Calculated properties

Formula; Symmetry; Case; Functional; Remark; Formation energy from the elements [eV atom⁻¹]
Sr4AgAu3Bi4; P-43m; -; HSE06; -; -0.73
Ti3Mo2Pt; Cmmm; -; OFR2; doubtful: it includes the strain energy of another functional's geometry; -0.46
hafnium titanium sulfide HfTiS4; C2/m; freestanding sheet, 1 layer; PET-MAD-S 1.6+D3(BJ) (machine-learned potential); -; -1.65
SnSiO4; C2221; -; PBEsol; -; -2.11